{"compound": "Br₃ClCsMgRb", "space_group": "No. 44", "method": "r2SCAN+D3(BJ)", "remark": "doubtful: it includes the strain energy of another functional's geometry", "mixing enthalpy with respect to I4mm RbCsMgCl₄ and I4mm RbCsMgBr₄ [meV atom⁻¹]": -9.206}